Simulation summary

formula & system & theory & remark & mean energy of the second-lowest Ti d level in the conduction band relative to the VBM [eV] & bottom of the second-lowest Ti d level in the conduction band above the valence band edge [eV] & highest energy of the second Ti d-like level from the bottom in the conduction band above the top of the valence band [eV] & filling of the second-lowest Ti d level in the conduction band [%] & Ti projection of the second-lowest Ti d-like band in the CB [%] \\
\hline
rutile GeO$_2$ (P42/mnm) containing 7.5×10²⁰ cm⁻³ substitutional Ti on Ge sites (2.08% site fraction) & periodic neutral impurities, r2SCAN lattice of the undoped host, spin-orbit coupling neglected & r2SCAN meta-GGA & not checked against measurements & 3.35 & 3.26 & 3.43 & 0.0 & 83 \\